amorphous Al0.7Mg0.3O1.35 on GaAs
functional: dielectric-dependent PBE0
remark: a learned potential made the glass; this method failed its lab check
calculated gate dielectric bandgap: 6.956 eV